First-principles data

compound & system & method & remark & result \\
\hline
aqueous oxidation of the Si-C bond of Si(OH)3-CH2SiH3 (a cluster model of SiC or SiCO) by peracetic acid & 3 further explicit waters, etchant at 1 mol/L, multistep oxidation & r²SCAN-D4/SMD//B3LYP-D4 & this method missed its lab check & Gibbs free energy of the reactant complex relative to the separated reactants at 25 °C 9.8 kJ mol⁻¹; Gibbs free energy of the first transition state (Si-O bond formation and H transfer) relative to the separated reactants at 25 °C 88.1 kJ mol⁻¹; ΔG$_{IM}$ relative to the sum of the isolated reactants (adduct intermediate, T = 25 °C) 49.9 kJ mol⁻¹; Gibbs energy of the second transition state relative to the separated reactants (C-O forms, Si-C breaks, O-O breaks and 3 H transfers, 25 °C) 89.6 kJ/mol; Gibbs free energy of the product complex relative to the separated reactants at 25 °C -298.3 kJ mol⁻¹ \\
NH$_3$-promoted Si–N hydrolysis of the silicon nitride model cluster Si(NH$_2$)$_2$F-NHSiH$_3$ in water & 3 further explicit waters, etchant at 1 mol/L, associative path & PBE0-D3(BJ)/SMD//B3LYP-D4 & this method missed its lab check & Gibbs free energy of the reactant complex relative to the separated reactants at 25 °C 22.3 kJ mol⁻¹; Gibbs free energy of the first transition state (Si-O bond formation and H transfer) relative to the separated reactants at 25 °C 46.6 kJ mol⁻¹; relative Gibbs energy of intermediate 1 (adduct, 25 °C, separated reactants = 0) 20.3 kJ mol⁻¹; Gibbs free energy of the second intermediate (adduct) relative to the separated reactants at 25 °C -20.0 kJ mol⁻¹; G(INT3, adduct) − G(separated reactants) at 25 °C -1.5 kJ mol⁻¹; free energy of the H-transfer transition state TS4 relative to the isolated reactants at 25 °C 24.6 kJ mol⁻¹ \\
H$_2$PO$_4$⁻ attack on cluster-modeled low-k organosilicate (Si(CH$_3$)(OH)$_2$-OSiH$_3$) in water with Si-O bond rupture & 3 further explicit waters, etchant at 1 mol/L, associative path & ωB97M-V/C-PCM//B3LYP-D4 & this method missed its lab check & Gibbs free energy of the reactant complex relative to the separated reactants at 25 °C 0.0 kJ mol⁻¹; first transition-state free energy referenced to the reactants at infinite separation (silicon–oxygen bond formation, 25 °C) 48.4 kJ mol⁻¹; ΔG$_{IM}$ relative to the sum of the isolated reactants (adduct intermediate, T = 25 °C) 47.1 kJ mol⁻¹; G$_{rel}$ of transition state 2 (H transfer and Si–O bond rupture, 25 °C, zero at the isolated reactants) 66.1 kJ mol⁻¹; Gibbs free energy of the product complex relative to the separated reactants at 25 °C 6.0 kJ mol⁻¹ \\
hydrolysis of the Ga–P bond in the GaP cluster model Ga(OH)$_2$(H$_2$O)-PH$_2$ by H2O in aqueous solution & 4 further explicit waters, in pure water, hydrolysis & LC-ωPBE-D3(BJ)/SMD//B3LYP-D4 & this method missed its lab check; includes the metal's uptake of water; the metal may hold too few waters & Gibbs free energy of the reactant complex relative to the separated reactants at 25 °C -10.4 kJ mol⁻¹; Gibbs energy of the first transition state relative to the separated reactants (2 H transfers, 25 °C) 49.8 kJ/mol; relative Gibbs free energy of the intermediate at 25 °C (bond not yet cleaved, nothing new on the metal centre apart from water, separated reactants = 0) 7.5 kJ mol⁻¹; Gibbs free energy of the product complex relative to the separated reactants at 25 °C -14.0 kJ mol⁻¹ \\
HF-mediated Si–N bond breaking with H$_3$O⁺ participation in the Si(NHSiH$_3$)(NH$_2$)$_2$-NHSiH$_3$ cluster model of SiN_x in aqueous media & 3 further explicit waters, etchant at 1 mol/L, its parts already together, associative path & ωB97M-V/SMD//B3LYP-D4 & this method missed its lab check & Gibbs free energy of the reactant complex relative to the separated reactants at 25 °C -27.9 kJ mol⁻¹; first transition-state free energy referenced to the reactants at infinite separation (silicon–fluorine bond formation, 25 °C) -16.5 kJ mol⁻¹; relative Gibbs energy of intermediate 1 (adduct, 25 °C, separated reactants = 0) -108.0 kJ mol⁻¹; ΔG of TS2 vs. separated reactants (Si–O formation, 25 °C) -59.8 kJ mol⁻¹; Gibbs free energy of the second intermediate (adduct) relative to the separated reactants at 25 °C -88.3 kJ mol⁻¹; G(INT3, adduct) − G(separated reactants) at 25 °C -62.1 kJ mol⁻¹ \\
the aqueous cleavage of the In-P bond of In(OH)2(H2O)-PH2 (a cluster model of InP) by acid hydrolysis with H3O⁺ & 3 further explicit waters, etchant at 1 mol/L, hydrolysis & DLPNO-CCSD(T)/CBS//B3LYP-D4 plus ωB97M-V/SMD solvation & this method missed its lab check; includes the metal's uptake of water; the metal may hold too few waters & Gibbs free energy of the reactant complex relative to the separated reactants at 25 °C -32.2 kJ mol⁻¹; Gibbs free energy change from the isolated reactants to the first transition state, which involves hydrogen transfer, at 25 °C 66.2 kJ mol⁻¹; relative Gibbs free energy of the intermediate at 25 °C (bond not yet cleaved, nothing new on the metal centre apart from water, separated reactants = 0) 4.5 kJ mol⁻¹; G(TS2) − G(separated reactants) for the In–P bond-breaking step at 25 °C 8.6 kJ mol⁻¹; Gibbs free energy of the product complex relative to the separated reactants at 25 °C 3.9 kJ mol⁻¹ \\
Ga–O bond cleavage in GaF$_2$(H$_2$O)-OGa(OH)$_2$(H$_2$O) (a cluster model of Ga$_2$O$_3$) by HF in aqueous solution & 3 further explicit waters, etchant at 1 mol/L, a path on which the metal first binds the new group & ωB97M-V/C-PCM//B3LYP-D4 & this method missed its lab check; includes the metal's uptake of water; the metal may hold too few waters; forms with a further bridge, which can be much lower, were left out & Gibbs free energy of the reactant complex relative to the separated reactants at 25 °C -10.6 kJ mol⁻¹; Gibbs free energy of the first transition state (Ga-F bond formation and H transfer) relative to the separated reactants at 25 °C -13.9 kJ mol⁻¹; G(intermediate) − G(separated reactants) at 25 °C (bond intact, new non-aqua ligand on the metal) -26.0 kJ mol⁻¹; G(TS2) − G(separated reactants) for the Ga–O bond-breaking step at 25 °C -15.8 kJ mol⁻¹; Gibbs free energy of the product complex relative to the separated reactants at 25 °C -26.3 kJ mol⁻¹ \\
the aqueous cleavage of the Sn-N bond of Sn(OH)3-NHSn(OH)3 (a cluster model of the oxidised surface of a nitride of Sn) by H3PO4 & 3 further explicit waters, etchant at 1 mol/L, a path on which the metal first binds the new group & ωB97M-V/C-PCM//B3LYP-D4 & this method missed its lab check; includes the metal's uptake of water; the metal may hold too few waters; forms with a further bridge, which can be much lower, were left out & Gibbs free energy of the reactant complex relative to the separated reactants at 25 °C -45.7 kJ mol⁻¹; first transition-state free energy referenced to the reactants at infinite separation (tin–oxygen bond formation, 25 °C) -41.8 kJ mol⁻¹; G(intermediate) − G(separated reactants) at 25 °C (bond intact, new non-aqua ligand on the metal) -119.1 kJ mol⁻¹; Gibbs free energy of the product complex relative to the separated reactants at 25 °C -60.6 kJ mol⁻¹ \\
the aqueous oxidation of the Si-Si bond of SiH(OH)-Si on an edge of a ten-atom cage cut from silicon and capped with H, as on a (100) face (a cluster model of silicon) by peracetic acid & 3 further explicit waters, etchant at 1 mol/L, multistep oxidation & PBE0-D3(BJ)/SMD//B3LYP-D4 & this method missed its lab check & Gibbs free energy of the reactant complex relative to the separated reactants at 25 °C 10.4 kJ mol⁻¹; G$_{rel}$ of the 1st TS (Si–O formation with 3-fold H transfer, 25 °C, separated reactants as reference) 73.7 kJ mol⁻¹; ΔG$_{IM}$ relative to the sum of the isolated reactants (adduct intermediate, T = 25 °C) 46.0 kJ mol⁻¹; Gibbs energy of the second transition state relative to the separated reactants (2 Si-O bonds form, Si-Si breaks and O-O breaks, 25 °C) 73.4 kJ/mol; Gibbs free energy of the product complex relative to the separated reactants at 25 °C -468.6 kJ mol⁻¹ \\
Zr-O hydrolysis step in acidic wet etching of ZrO$_2$ (modeled by the ZrF$_3$-OZr(OH)$_3$ cluster) with aqueous H$_3$O⁺ & 3 further explicit waters, etchant at 1 mol/L, hydrolysis & ωB97M-V/C-PCM//B3LYP-D4 & this method missed its lab check; includes the metal's uptake of water; the metal may hold too few waters; forms with a further bridge, which can be much lower, were left out & Gibbs free energy of the reactant complex relative to the separated reactants at 25 °C -155.0 kJ mol⁻¹; relative Gibbs free energy of the Zr–O cleavage TS at 25 °C (separated reactants = 0) -100.5 kJ mol⁻¹; Gibbs free energy of the product complex relative to the separated reactants at 25 °C -117.1 kJ mol⁻¹ \\
acid hydrolysis of the Si–N bond in the silicon nitride cluster model Si(NH$_2$)(OH)$_2$-NHSiH$_3$ by H$_3$O⁺ in aqueous solution & 3 further explicit waters, etchant at 1 mol/L, associative path & ωB97M-V/SMD//B3LYP-D4 & this method missed its lab check & Gibbs free energy of the reactant complex relative to the separated reactants at 25 °C -11.3 kJ mol⁻¹; first transition-state free energy referenced to the reactants at infinite separation (silicon–oxygen bond formation, 25 °C) 4.7 kJ mol⁻¹; relative Gibbs energy of intermediate 1 (adduct, 25 °C, separated reactants = 0) -7.2 kJ mol⁻¹; Gibbs free energy of the second intermediate (adduct) relative to the separated reactants at 25 °C 7.3 kJ mol⁻¹; G$_{rel}$ of the 3rd TS (H transfer, T = 25 °C, zero at separated reactants) 7.8 kJ mol⁻¹; G(INT3, adduct) − G(separated reactants) at 25 °C -40.0 kJ mol⁻¹ \\
aqueous-phase Si–O bond scission in the SiO$_2$ cluster model Si(OSiH$_3$)$_2$F-OSiH$_3$ by HO$_2$⁻ without O–O cleavage in the anion & 3 further explicit waters, etchant at 1 mol/L, associative path & ωB97M-V/SMD//B3LYP-D4 & this method missed its lab check & Gibbs free energy of the reactant complex relative to the separated reactants at 25 °C 21.1 kJ mol⁻¹; first transition-state free energy referenced to the reactants at infinite separation (silicon–oxygen bond formation, 25 °C) 26.7 kJ mol⁻¹; ΔG$_{IM}$ relative to the sum of the isolated reactants (adduct intermediate, T = 25 °C) -19.5 kJ mol⁻¹; G$_{rel}$ of transition state 2 (H transfer and Si–O bond rupture, 25 °C, zero at the isolated reactants) 48.0 kJ mol⁻¹; Gibbs free energy of the product complex relative to the separated reactants at 25 °C -12.9 kJ mol⁻¹ \\
the aqueous cleavage of the Ge-N bond of Ge(OH)3-NHGe(OH)3 (a cluster model of the oxidised surface of a nitride of Ge) by F⁻ & 3 further explicit waters, etchant at 1 mol/L, associative path & LC-ωPBE-D3(BJ)/SMD//B3LYP-D4 & this method missed its lab check & Gibbs free energy of the reactant complex relative to the separated reactants at 25 °C 17.8 kJ mol⁻¹; first transition-state free energy referenced to the reactants at infinite separation (germanium–fluorine bond formation, 25 °C) 28.1 kJ mol⁻¹; relative Gibbs energy of intermediate 1 (adduct, 25 °C, separated reactants = 0) 12.9 kJ mol⁻¹; ΔG of TS2 vs. separated reactants (H transfer, 25 °C) 57.7 kJ mol⁻¹; Gibbs free energy of the second intermediate (adduct) relative to the separated reactants at 25 °C 28.4 kJ mol⁻¹; G(INT3, adduct) − G(separated reactants) at 25 °C 38.9 kJ mol⁻¹ \\
the aqueous cleavage of the Si-N bond of SiF-NH at a corner of the cage Si4(NH)6, whose other corners bear H (a cluster model of silicon nitride) by OH⁻ & 3 further explicit waters, etchant at 1 mol/L, associative path & LC-ωPBE-D3(BJ)/SMD//B3LYP-D4 & this method missed its lab check & Gibbs free energy of the reactant complex relative to the separated reactants at 25 °C 35.2 kJ mol⁻¹; first transition-state free energy referenced to the reactants at infinite separation (silicon–oxygen bond formation, 25 °C) 56.3 kJ mol⁻¹; relative Gibbs energy of intermediate 1 (adduct, 25 °C, separated reactants = 0) -11.8 kJ mol⁻¹; ΔG of TS2 vs. separated reactants (H transfer, 25 °C) 3.5 kJ mol⁻¹; Gibbs free energy of the second intermediate (adduct) relative to the separated reactants at 25 °C -6.3 kJ mol⁻¹; Gibbs free energy of TS3 (Si-N bond cleavage) relative to the separated reactants at 25 °C -0.4 kJ mol⁻¹ \\
aqueous wet-etch step in which water breaks the Ge-H bond of the germanium model cluster GeH(GeH$_3$)$_2$-H & 2 further explicit waters, in pure water, direct path with no adduct & LC-ωPBE-D3(BJ)/SMD//B3LYP-D4 & this method missed its lab check & Gibbs free energy of the reactant complex relative to the separated reactants at 25 °C 18.6 kJ mol⁻¹; Gibbs energy of activation Δ‡G from separated reactants (germanium–oxygen bond formation, germanium–hydrogen bond cleavage and hydrogen transfer, T = 25 °C) 217.1 kJ mol⁻¹; Gibbs free energy of the product complex relative to the separated reactants at 25 °C 29.7 kJ mol⁻¹ \\
aqueous cleavage of the Ge-O bond of GeH2(GeH3)-OH (a cluster model of germanium) by HF with H3O⁺ & 3 further explicit waters, etchant at 1 mol/L, its parts already together, associative path & ωB97M-V/C-PCM//B3LYP-D4 & this method missed its lab check & Gibbs free energy of the reactant complex relative to the separated reactants at 25 °C 22.1 kJ mol⁻¹; ΔG$_{IM}$ relative to the sum of the isolated reactants (adduct intermediate, T = 25 °C) 9.0 kJ mol⁻¹; Gibbs free energy of the product complex relative to the separated reactants at 25 °C 9.3 kJ mol⁻¹ \\
Ga–P bond cleavage in GaCl$_2$(H$_2$O)-PH$_2$ (a cluster model of GaP) by HF in aqueous solution & 3 further explicit waters, etchant at 1 mol/L, a path on which the metal first binds the new group & r²SCAN-D4/SMD//B3LYP-D4 & this method missed its lab check; includes the metal's uptake of water; the metal may hold too few waters & Gibbs free energy of the reactant complex relative to the separated reactants at 25 °C 1.7 kJ mol⁻¹; Gibbs free energy of the first transition state (Ga-F bond formation and H transfer) relative to the separated reactants at 25 °C 18.7 kJ mol⁻¹; G$_{rel}$ of the 1st intermediate (intact bond, new metal-bound group other than H2O, T = 25 °C, referenced to separated reactants) -5.0 kJ mol⁻¹; ΔG of TS2 vs. separated reactants (H transfer, 25 °C) 25.0 kJ mol⁻¹; Gibbs free energy of the second intermediate (bond intact, new non-water ligand on the metal) relative to the separated reactants at 25 °C -11.1 kJ mol⁻¹; Gibbs free energy of the product complex relative to the separated reactants at 25 °C -22.4 kJ mol⁻¹ \\
aqueous-phase scission of the zirconium–oxygen bond in Zr(OH)$_3$-OZr(OH)$_3$ (a molecular model for ZrO$_2$) by H$_2$O$_2$ (whose oxygen–oxygen bond stays intact) & 3 further explicit waters, etchant at 1 mol/L, a path on which the metal first binds the new group & PBE0-D3(BJ)/SMD//B3LYP-D4 & this method missed its lab check; includes the metal's uptake of water; the metal may hold too few waters; forms with a further bridge, which can be much lower, were left out & Gibbs free energy of the reactant complex relative to the separated reactants at 25 °C -37.4 kJ mol⁻¹; first transition-state free energy referenced to the reactants at infinite separation (zirconium–oxygen bond formation, 25 °C) -21.9 kJ mol⁻¹; G$_{rel}$ of the 1st intermediate (intact bond, new metal-bound group other than H2O, T = 25 °C, referenced to separated reactants) -38.8 kJ mol⁻¹; ΔG of TS2 vs. separated reactants (H transfer, 25 °C) -39.2 kJ mol⁻¹; Gibbs free energy of the second intermediate (bond intact, new non-water ligand on the metal) relative to the separated reactants at 25 °C -54.5 kJ mol⁻¹; TS3 free energy relative to infinitely separated reactants (Zr–O bond-forming step with 3 H transfers, T = 25 °C) -32.8 kJ mol⁻¹ \\
the aqueous cleavage of the Ge-S bond of GeH2(OH)-SGeH3 (a cluster model of GeS2) by OH⁻ & 3 further explicit waters, etchant at 1 mol/L, associative path & ωB97M-V/SMD//B3LYP-D4 & this method missed its lab check & Gibbs free energy of the reactant complex relative to the separated reactants at 25 °C 6.5 kJ mol⁻¹; Gibbs free energy of the first transition state (Ge-O bond formation and H transfer) relative to the separated reactants at 25 °C 40.3 kJ mol⁻¹; ΔG$_{IM}$ relative to the sum of the isolated reactants (adduct intermediate, T = 25 °C) 10.3 kJ mol⁻¹; Gibbs free energy of the product complex relative to the separated reactants at 25 °C -8.9 kJ mol⁻¹ \\
the aqueous oxidation of the Si-Ge bond of Si(GeH3)2F-GeH3 (a cluster model of SiGe) by peracetic acid & 3 further explicit waters, etchant at 1 mol/L, multistep oxidation & ωB97M-V/SMD//B3LYP-D4 & this method missed its lab check & Gibbs free energy of the reactant complex relative to the separated reactants at 25 °C 19.2 kJ mol⁻¹; ΔG$_{IM}$ relative to the sum of the isolated reactants (adduct intermediate, T = 25 °C) 46.9 kJ mol⁻¹; Gibbs energy of the second transition state relative to the separated reactants (Ge-O forms, Si-Ge breaks, O-O breaks and 2 H transfers, 25 °C) 80.7 kJ/mol; Gibbs free energy of the product complex relative to the separated reactants at 25 °C -435.1 kJ mol⁻¹ \\
aqueous cleavage of the Si-Si bond of SiH3-SiH3 (a cluster model of silicon) by HF2⁻ with NH4⁺ & 3 further explicit waters, etchant at 1 mol/L, its parts already together, associative path & ωB97M-V/C-PCM//B3LYP-D4 & this method missed its lab check & Gibbs free energy of the reactant complex relative to the separated reactants at 25 °C 31.7 kJ mol⁻¹; first transition-state free energy referenced to the reactants at infinite separation (silicon–fluorine bond formation, 25 °C) 84.9 kJ mol⁻¹; ΔG$_{IM}$ relative to the sum of the isolated reactants (adduct intermediate, T = 25 °C) 73.3 kJ mol⁻¹; G$_{TS2}$ − ΣG(isolated reactants) at 25 °C (cleavage of the Si–Si bond and transfer of H) 107.9 kJ mol⁻¹; Gibbs free energy of the product complex relative to the separated reactants at 25 °C -75.2 kJ mol⁻¹ \\
reaction in which HF cleaves the Ta–N bond of TaO(OH)$_2$-NHTaO(OH)$_2$, a model fragment of an oxidised tantalum nitride surface, in an aqueous medium & 3 further explicit waters, etchant at 1 mol/L, a path on which the metal first binds the new group & LC-ωPBE-D3(BJ)/SMD//B3LYP-D4 & this method missed its lab check; includes the metal's uptake of water; the metal may hold too few waters; forms with a further bridge, which can be much lower, were left out & Gibbs free energy of the reactant complex relative to the separated reactants at 25 °C -97.4 kJ mol⁻¹; Gibbs free energy of the first transition state (Ta-F bond formation and H transfer) relative to the separated reactants at 25 °C 26.7 kJ mol⁻¹; G(intermediate) − G(separated reactants) at 25 °C (bond intact, new non-aqua ligand on the metal) -84.2 kJ mol⁻¹; G(TS2) − G(separated reactants) for the Ta–N bond-breaking step at 25 °C 57.1 kJ mol⁻¹; Gibbs free energy of the product complex relative to the separated reactants at 25 °C -194.6 kJ mol⁻¹ \\
breaking of the Ge-Si bond in a cluster model of SiGe, Ge(GeH$_3$)$_2$(OH)-SiH$_3$, on reaction with HF$_2$⁻ in the aqueous phase & 3 further explicit waters, etchant at 1 mol/L, direct path with no adduct & ωB97M-V/C-PCM//B3LYP-D4 & this method missed its lab check & Gibbs free energy of the reactant complex relative to the separated reactants at 25 °C 25.7 kJ mol⁻¹; TS1 Gibbs energy minus the sum of the isolated reactant Gibbs energies (Ge-F formation, Ge-Si scission, T = 25 °C) 144.7 kJ mol⁻¹; free energy at 25 °C of the bond-cleaved intermediate with a new group on the centre, relative to the isolated reactants 139.2 kJ mol⁻¹; ΔG of TS2 vs. separated reactants (H transfer, 25 °C) 146.6 kJ mol⁻¹; Gibbs free energy of the product complex relative to the separated reactants at 25 °C 15.2 kJ mol⁻¹ \\
oxidative attack of the HO$_2$⁻ ion in water on the Si–Si bond of SiH$_2$-Si at a (100)-type edge of the hydrogen-terminated Si10 cage model of silicon & 3 further explicit waters, etchant at 1 mol/L, multistep oxidation & r²SCAN-D4/SMD//B3LYP-D4 & this method missed its lab check & Gibbs free energy of the reactant complex relative to the separated reactants at 25 °C 28.9 kJ mol⁻¹; first transition-state free energy referenced to the reactants at infinite separation (silicon–oxygen bond formation, 25 °C) 31.9 kJ mol⁻¹; ΔG$_{IM}$ relative to the sum of the isolated reactants (adduct intermediate, T = 25 °C) 12.2 kJ mol⁻¹; relative Gibbs energy of TS2 at 25 °C (forming Si–O, breaking Si–Si and O–O, separated reactants = 0) 17.0 kJ mol⁻¹; Gibbs free energy of the product complex relative to the separated reactants at 25 °C -455.6 kJ mol⁻¹ \\